First-principles data

MnNiAl2 (space group P4/mmm); r²SCAN (remark: doubtful); volume 12.7 Å³/atom
MgCdCo4O8 (space group F-43m); HSE; calculated band gap 3.66 eV
HfSiO4(010) slab (space group Cmmm), 9.8 Å thick film; GGA-PBE (remark: doubtful: it includes the strain energy of another functional's geometry); surface energy 1.39 J/m2
Na3AgSb4Se7S (space group Cm); GGA-PBEsol; formation energy -0.51 eV/atom
Sc2Te3, sheet; HSE; electron affinity 4.47 eV
rutile-type CoF2, ε_biaxial = -1.6%, strain plane (001); GGA-PBEsol; lattice constant a 4.542 Å; lattice constant c 3.237 Å [experiment: unstrained CoF2 (rutile, P42/mnm): a = 4.695, c = 3.18 Å]
HfSnSe4 (space group C2/m), two-dimensional crystal, 1 monolayer; GLLB-SC; hole mass (harmonic mean over directions) 0.309 m_e
Hf2ZrS6 (space group C2/m), sheet, 1 layer; optB88-vdW; calculated smallest direct gap 1.296 eV
zinc blende ZnS (space group F-43m), neutral zinc-site vacancy, in the zinc-rich limit, using a cell of 32 atoms; r²SCAN; formation energy 4.62 eV
In2TeSe (space group R3m), sheet, 3 layers; PBE+D3(BJ); cleavage energy 0.33 J/m2
NbWSe3S (space group Cm), two-dimensional crystal, 1 monolayer; PBE+D3(BJ); mean distance to the nearest neighbour 2.493 Å; height between the outermost atoms 3.416 Å; lattice constant a 6.654 Å; lattice constant b 11.56 Å
Au10SbAs (space group R32); PET-OMAD-S (machine-learned potential) (remark: doubtful: the cell and its end members may not have kept one structure); energy of mixing from Au5Sb and Au5As in the R32 structure 0.912 meV/atom
Hf3AlC (space group Cmcm); GGA-PBEsol; formation energy -0.64 eV/atom
α-quartz SiO2 (space group P3221), (0001) surface, 5.5 Å film; GGA-PBEsol; ionization potential 8.27 eV [experiment: SiO2 (amorphous): ionisation energy 9.4 eV]
HfSnS2Se2 (space group Pm); PBE+D3(BJ); volume 23.9 Å³/atom
Mn2CoPd (space group P4/mmm); PET-OMat-S (machine-learned potential); volume 13.5 Å³/atom